Simulation summary

When Si2CGe [Pmn21] is calculated with r2SCAN meta-GGA, the heat of formation is 0.3 eV atom⁻¹.